Simulation summary

Within optB88-vdW//rev-vdW-DF2, the reaction Ir(EtCp)(cod)(g) + Al(C2H5)3(g) → IrAl(s) + cyclo[C(CCH2)CHCHCHCH](g) + 7 C2H4(g) + H2(g) (cod: 1,5-cyclooctadiene) (remark: this method missed its lab check, putting depositions too far uphill) is found to have an electronic contribution to the reaction energy of 4.83 eV, a Δ_rG at 200 °C, p_i = 1 bar for every gas of -1.21 eV, a Δ_rG at 300 °C, p_i = 1 bar for every gas of -2.31 eV and a Δ_rG at 400 °C, p_i = 1 bar for every gas of -3.41 eV.

Within RPBE//rev-vdW-DF2, the reaction Ru(C6H6)(chd)(g) + 16 Al(CH3)2Cl(g) → RuAl2(s) + 6 AlH(CH3)2(g) + 8 Al(CH3)Cl2(g) + 2 C6H6(g) + C2H2(g) + 10 CH3(g) (chd: 1,3-cyclohexadiene) (remark: this method missed its lab check, putting depositions too far uphill) is found to have an electronic contribution to the reaction energy of 20.38 eV, a Δ_rG at 200 °C, p_i = 1 bar for every gas of 12.46 eV, a Δ_rG at 300 °C, p_i = 1 bar for every gas of 11.16 eV and a Δ_rG at 400 °C, p_i = 1 bar for every gas of 9.85 eV.

the reaction MoCl5(g) + 13/4 SiH2I2(g) → MoSi2(s) + 5/4 SiCl4(g) + 13/2 HI(g) was studied in optB88-vdW//rev-vdW-DF2 (remark: this method missed its lab check, putting depositions too far uphill), where its electronic contribution to the reaction energy equals 0.01 eV, its Δ_rG at 200 °C, p_i = 1 bar for every gas equals -1.96 eV, its Δ_rG at 300 °C, p_i = 1 bar for every gas equals -2.31 eV and its Δ_rG at 400 °C, p_i = 1 bar for every gas equals -2.67 eV.

the reaction MoH2(EtCp)2(g) + 2 NH3(g) → Mo(s) + 6 C2H4(g) + 2 HCN(g) was studied in RPBE//rev-vdW-DF2 (remark: this method missed its lab check, putting depositions too far uphill), where its electronic contribution to the reaction energy equals 4.82 eV, its Δ_rG at 200 °C, p_i = 1 bar for every gas equals 0.25 eV, its Δ_rG at 300 °C, p_i = 1 bar for every gas equals -0.62 eV and its Δ_rG at 400 °C, p_i = 1 bar for every gas equals -1.47 eV.

Within r²SCAN+rVV10//rev-vdW-DF2, the reaction Ru(PhEt)(chd)(g) → Ru(s) + 19/2 C(s) + 9/2 CH4(g) (PhEt: ethylbenzene, chd: 1,3-cyclohexadiene) (remark: this method missed its lab check, putting depositions too far uphill) is found to have an electronic contribution to the reaction energy of -5.65 eV, a Δ_rG at 200 °C, p_i = 1 bar for every gas of -8.01 eV, a Δ_rG at 300 °C, p_i = 1 bar for every gas of -8.45 eV and a Δ_rG at 400 °C, p_i = 1 bar for every gas of -8.86 eV.

Within rev-vdW-DF2, the reaction Ni(iPr-amd)2(g) + SiH3N(CH3)2(g) → NiSi(s) + 2 CH3CH(CH3)NCHCH3(g) + 2/3 CH2CCH2(g) + CH3NCH2(g) + 2 CH3CN(g) + 11/3 H2(g) (iPr-amd: N,N'-diisopropylacetamidinate) (remark: this method missed its lab check, putting depositions too far uphill) is found to have an electronic contribution to the reaction energy of 4.27 eV, a Δ_rG at 200 °C, p_i = 1 bar for every gas of -2.03 eV, a Δ_rG at 300 °C, p_i = 1 bar for every gas of -3.13 eV and a Δ_rG at 400 °C, p_i = 1 bar for every gas of -4.24 eV.

the reaction 3 Rh(Me-amd)(CO)2(g) + 4 SiH3CH3(g) → Rh3Si4(s) + 3 HMe-amd(g) + 2 C2H4(g) + 6 CO(g) + 13/2 H2(g) (HMe-amd: N,N'-dimethylacetamidine, Me-amd: N,N'-dimethylacetamidinate) was studied in optB88-vdW//rev-vdW-DF2 (remark: this method missed its lab check, putting depositions too far uphill), where its electronic contribution to the reaction energy equals 1.35 eV, its Δ_rG at 200 °C, p_i = 1 bar for every gas equals -5.27 eV, its Δ_rG at 300 °C, p_i = 1 bar for every gas equals -6.51 eV and its Δ_rG at 400 °C, p_i = 1 bar for every gas equals -7.76 eV.

Within rev-vdW-DF2, the reaction 5 Al3Sc(s) + Al(CH3CH(CH2)CH3)3(g) → 4 Al4C3(s) + 5 ScH2(s) + 17/2 H2(g) (remark: this method missed its lab check, putting depositions too far uphill) is found to have an electronic contribution to the reaction energy of -2.20 eV, a Δ_rG at 200 °C, p_i = 1 bar for every gas of -8.11 eV, a Δ_rG at 300 °C, p_i = 1 bar for every gas of -8.73 eV and a Δ_rG at 400 °C, p_i = 1 bar for every gas of -9.39 eV.

Within RPBE//rev-vdW-DF2, the reaction Ti(N(CH3)2)2Cl2(g) + 5/2 [AlI3]2(g) + 13/2 H2(g) → Al3Ti(s) + 2 AlCl(g) + 2 CH3NCH2(g) + 15 HI(g) (remark: this method missed its lab check, putting depositions too far uphill) is found to have an electronic contribution to the reaction energy of 19.68 eV, a Δ_rG at 200 °C, p_i = 1 bar for every gas of 12.41 eV, a Δ_rG at 300 °C, p_i = 1 bar for every gas of 11.09 eV and a Δ_rG at 400 °C, p_i = 1 bar for every gas of 9.79 eV.

Within optB88-vdW//rev-vdW-DF2, the reaction IrCl(CO)3(g) + 1/2 Zn(C2H5)2(g) → Ir(s) + 1/2 ZnCl2(g) + 1/2 C2H4(g) + 1/2 C2H6(g) + 3 CO(g) (remark: this method missed its lab check, putting depositions too far uphill) is found to have an electronic contribution to the reaction energy of 1.20 eV, a Δ_rG at 200 °C, p_i = 1 bar for every gas of -0.88 eV, a Δ_rG at 300 °C, p_i = 1 bar for every gas of -1.27 eV and a Δ_rG at 400 °C, p_i = 1 bar for every gas of -1.66 eV.

the reaction Ru(CH2CHCHCH2)(CO)3(g) + 4 O2(g) → Ru(s) + 4 CO2(g) + 3 CO(g) + 3 H2(g) was studied in r²SCAN+rVV10//rev-vdW-DF2 (remark: this method missed its lab check, putting depositions too far uphill), where its electronic contribution to the reaction energy equals -12.89 eV, its Δ_rG at 200 °C, p_i = 1 bar for every gas equals -16.44 eV, its Δ_rG at 300 °C, p_i = 1 bar for every gas equals -17.06 eV and its Δ_rG at 400 °C, p_i = 1 bar for every gas equals -17.69 eV.

Within r²SCAN+rVV10//rev-vdW-DF2, the reaction 3 Ir(CH2CHCH2)(CO)3(g) + SiH2Cl2(g) → Ir3Si(s) + 3/2 CH3CHCH2(g) + 3/2 CH2CCH2(g) + 9 CO(g) + 2 HCl(g) (remark: this method missed its lab check, putting depositions too far uphill) is found to have an electronic contribution to the reaction energy of 7.41 eV, a Δ_rG at 200 °C, p_i = 1 bar for every gas of 0.00 eV, a Δ_rG at 300 °C, p_i = 1 bar for every gas of -1.41 eV and a Δ_rG at 400 °C, p_i = 1 bar for every gas of -2.79 eV.

Within optB88-vdW//rev-vdW-DF2, the net deposition reaction NbBr5 (g) + 13⁄12 Si3H8 (g) -> NbSi2 (s) + 5⁄4 SiBr4 (g) + 13⁄3 H2 (g) (remark: this method missed its lab check, putting depositions too far uphill) is found to have an electronic contribution to the reaction energy of -1.69 eV, a Δ_rG at 200 °C, p_i = 1 bar for every gas of -3.36 eV, a Δ_rG at 300 °C, p_i = 1 bar for every gas of -3.66 eV and a Δ_rG at 400 °C, p_i = 1 bar for every gas of -3.97 eV.

Within rev-vdW-DF2, the reaction Rh(CH2CHCH2)(CO)2(g) + 3 (CH3)2NNH2(g) → Rh(s) + 3 CH3NCH2(g) + 3 HCN(g) + 2 CO(g) + 11/2 H2(g) (remark: this method missed its lab check, putting depositions too far uphill) is found to have an electronic contribution to the reaction energy of 6.61 eV, a Δ_rG at 200 °C, p_i = 1 bar for every gas of -1.38 eV, a Δ_rG at 300 °C, p_i = 1 bar for every gas of -2.71 eV and a Δ_rG at 400 °C, p_i = 1 bar for every gas of -4.05 eV.

Within RPBE//rev-vdW-DF2, the reaction Rh(C2H4)2Cp(g) + Al(N(CH3)2)3(g) → RhAl(s) + CpH(g) + 2 CH3NCH2(g) + 2 C2H4(g) + HCN(g) + H2(g) + CH4(g) (remark: this method missed its lab check, putting depositions too far uphill) is found to have an electronic contribution to the reaction energy of 1.25 eV, a Δ_rG at 200 °C, p_i = 1 bar for every gas of -3.73 eV, a Δ_rG at 300 °C, p_i = 1 bar for every gas of -4.63 eV and a Δ_rG at 400 °C, p_i = 1 bar for every gas of -5.53 eV.

Within RPBE//rev-vdW-DF2, the reaction 2 Ru(chd)(CO)3(g) + 3/2 Si2H6(g) → Ru2Si3(s) + 2 C6H6(g) + 6 CO(g) + 13/2 H2(g) (chd: 1,3-cyclohexadiene) (remark: this method missed its lab check, putting depositions too far uphill) is found to have an electronic contribution to the reaction energy of 1.16 eV, a Δ_rG at 200 °C, p_i = 1 bar for every gas of -6.39 eV, a Δ_rG at 300 °C, p_i = 1 bar for every gas of -7.76 eV and a Δ_rG at 400 °C, p_i = 1 bar for every gas of -9.13 eV.

Within rev-vdW-DF2, the reaction 16/3 Al3Sc(s) + [Sc(N(CH3)2)3]2(g) → 4 Al4C3(s) + 4/3 ScH2(s) + 6 ScN(s) + 50/3 H2(g) (remark: this method missed its lab check, putting depositions too far uphill) is found to have an electronic contribution to the reaction energy of -13.16 eV, a Δ_rG at 200 °C, p_i = 1 bar for every gas of -24.70 eV, a Δ_rG at 300 °C, p_i = 1 bar for every gas of -26.25 eV and a Δ_rG at 400 °C, p_i = 1 bar for every gas of -27.86 eV.

Within optB88-vdW//rev-vdW-DF2, the reaction Co(CO)3(NO)(g) + 3 SiH3Cl(g) → CoSi2(s) + SiHCl3(g) + 3 CO(g) + 4 H2(g) + NO(g) (remark: this method missed its lab check, putting depositions too far uphill) is found to have an electronic contribution to the reaction energy of 2.15 eV, a Δ_rG at 200 °C, p_i = 1 bar for every gas of -0.95 eV, a Δ_rG at 300 °C, p_i = 1 bar for every gas of -1.53 eV and a Δ_rG at 400 °C, p_i = 1 bar for every gas of -2.11 eV.

Within rev-vdW-DF2, the reaction Co(acac)2(g) + SiHCl3(g) → CoSi(s) + 2/3 CH2CCHCCH(g) + 4/3 C2H4(g) + 4 CO(g) + 2 H2(g) + 3 HCl(g) (acac: acetylacetonate) (remark: this method missed its lab check, putting depositions too far uphill) is found to have an electronic contribution to the reaction energy of 10.03 eV, a Δ_rG at 200 °C, p_i = 1 bar for every gas of 2.52 eV, a Δ_rG at 300 °C, p_i = 1 bar for every gas of 1.18 eV and a Δ_rG at 400 °C, p_i = 1 bar for every gas of -0.16 eV.

Within optB88-vdW//rev-vdW-DF2, the reaction Ti(CH3CH(CH3)O)4(g) + 2 SiH3CH3(g) → TiSi2(s) + 4 CH3C(CH3)O(g) + 2/3 CH3CCH(g) + 20/3 H2(g) (remark: this method missed its lab check, putting depositions too far uphill) is found to have an electronic contribution to the reaction energy of 8.45 eV, a Δ_rG at 200 °C, p_i = 1 bar for every gas of 1.89 eV, a Δ_rG at 300 °C, p_i = 1 bar for every gas of 0.75 eV and a Δ_rG at 400 °C, p_i = 1 bar for every gas of -0.39 eV.

Within RPBE//rev-vdW-DF2, the reaction Ru(Me-amd)2(CO)2(g) + 3 [AlH(CH3)2]2(g) → RuAl6(s) + 2 CH3CHNCH3(g) + CH2NH(g) + HCN(g) + 2 CO(g) + 3 H2(g) + 12 CH3(g) (Me-amd: N,N'-dimethylacetamidinate) (remark: this method missed its lab check, putting depositions too far uphill) is found to have an electronic contribution to the reaction energy of 22.89 eV, a Δ_rG at 200 °C, p_i = 1 bar for every gas of 10.00 eV, a Δ_rG at 300 °C, p_i = 1 bar for every gas of 7.66 eV and a Δ_rG at 400 °C, p_i = 1 bar for every gas of 5.34 eV.

Within r²SCAN+rVV10//rev-vdW-DF2, the reaction 2 NiCp2(g) + SiHCl3(g) + 3 H2(g) → Ni2Si(s) + 4 CpH(g) + 3 HCl(g) (remark: this method missed its lab check, putting depositions too far uphill) is found to have an electronic contribution to the reaction energy of -0.33 eV, a Δ_rG at 200 °C, p_i = 1 bar for every gas of -0.97 eV, a Δ_rG at 300 °C, p_i = 1 bar for every gas of -1.16 eV and a Δ_rG at 400 °C, p_i = 1 bar for every gas of -1.34 eV.

Within RPBE//rev-vdW-DF2, the reaction Pt(acac)2(g) + 3 SiH2I2(g) → PtSi(s) + 2 CH3C(O)CHCCH2(g) + 2 SiI2(g) + H2(g) + 2 H2O(g) + 2 HI(g) (acac: acetylacetonate) (remark: this method missed its lab check, putting depositions too far uphill) is found to have an electronic contribution to the reaction energy of 4.08 eV, a Δ_rG at 200 °C, p_i = 1 bar for every gas of -0.08 eV, a Δ_rG at 300 °C, p_i = 1 bar for every gas of -0.87 eV and a Δ_rG at 400 °C, p_i = 1 bar for every gas of -1.67 eV.

the reaction Ti(C6H6)2(g) + Al(CH3)3(g) → TiAl(s) + 2 C6H6(g) + 3/4 C2H4(g) + 3/2 CH4(g) was studied in RPBE//rev-vdW-DF2 (remark: this method missed its lab check, putting depositions too far uphill), where its electronic contribution to the reaction energy equals -1.54 eV, its Δ_rG at 200 °C, p_i = 1 bar for every gas equals -2.63 eV, its Δ_rG at 300 °C, p_i = 1 bar for every gas equals -2.86 eV and its Δ_rG at 400 °C, p_i = 1 bar for every gas equals -3.08 eV.